Computed values

* RhNaRb2I4Br2 [C2/m], 1 GPa: AM05 computed min. direct gap 1.243 eV
* AlMo [Cmcm]: r2SCAN-L mean atomic volume 15 A^3/atom